First-principles data

With RPBE, we obtain for a (112̄0) slab of Co₃GaSc₂ in P3̄m1 (remark: on (11−20), next to Co and Sc) a RPBE activation energy for N₂* dissociation of 0.98 eV, a DFT-RPBE transition state energy for dissociative chemisorption of N₂ of -0.16 eV and a RPBE dissociative adsorption energy of N₂ (adjacent fragments) of -2.21 eV.
Calculations on the (110) surface of LiLa4Tl3 in Im-3m with RPBE (remark: on the LiLa2Tl side of (110), next to La and Li) yield a RPBE activation energy for N₂* dissociation of 0.76 eV and a RPBE dissociative adsorption energy of N₂ (adjacent fragments) of -3.76 eV.
With RPBE, we obtain for a (010) slab of Cu₂La₂Ni in Cmcm (remark: on (010), next to Cu and La) a RPBE activation energy for N₂* dissociation of 1.18 eV, a RPBE activation energy for N₂ dissociation from the gas phase of 0.58 eV, a RPBE dissociative adsorption energy of N₂ (adjacent fragments) of -1.00 eV and a DFT-RPBE transition state energy for dissociative chemisorption of N₂ of 0.58 eV.
Calculations on the (01-12) surface of Tb2SeS in R3m with RPBE (remark: on the Tb side of (01−12), next to Tb) yield a RPBE activation energy for N₂* dissociation of 1.72 eV, a RPBE activation energy for N₂ dissociation from the gas phase of 0.50 eV, a RPBE dissociative adsorption energy of N₂ (adjacent fragments) of -2.70 eV and a DFT-RPBE transition state energy for dissociative chemisorption of N₂ of 0.50 eV.
Calculations on a (101̄) slab of GaLa₄Te₃ in P2/c with RPBE (remark: on (10−1), next to Ga and La) yield a RPBE activation energy for N₂* dissociation of 0.77 eV and a RPBE dissociative adsorption energy of N₂ (adjacent fragments) of -2.19 eV.
Calculations on the (001) surface of Ba32Ga12O in P-1 with RPBE (remark: on (001), next to Ba and Ga) yield a RPBE activation energy for N₂* dissociation of 1.09 eV, a RPBE activation energy for N₂ dissociation from the gas phase of 0.16 eV and a RPBE dissociative adsorption energy of N₂ (adjacent fragments) of -1.51 eV.
With RPBE, we obtain for a (010) slab of CuGe₆Lu₇NiZr in P1̄ (remark: on (010), next to Lu) a RPBE activation energy for N₂* dissociation of 1.18 eV.
Calculations on a (101̄2) slab of AlCoH₂Th in P6₃/mmc with RPBE (remark: on (10−12), next to Al, Co and Th) yield a RPBE activation energy for N₂* dissociation of 0.58 eV and a RPBE dissociative adsorption energy of N₂ (adjacent fragments) of -0.90 eV.
Calculations on a (112) slab of Pt₇Sc₃Si₄ in C2/m with RPBE (remark: on (112), next to Pt, Sc and Si) yield a RPBE activation energy for N₂* dissociation of 2.41 eV, a RPBE activation energy for N₂ dissociation from the gas phase of 2.21 eV, a RPBE dissociative adsorption energy of N₂ (adjacent fragments) of 0.60 eV and a DFT-RPBE transition state energy for dissociative chemisorption of N₂ of 2.21 eV.